DFT results

1. HfZr2TaSe8 (space group C2/m, No. 12), neutral V_{Se} center (site 1 of 4), 24-atom cell: r²SCAN+D3(BJ) electronic density of states near the Fermi level (within about 0.4 eV) 0.308 states/eV per atom